First-principles data

r2SCAN meta-GGA gives B2 GdAl a NN Gd–Al separation of 3.15 Å.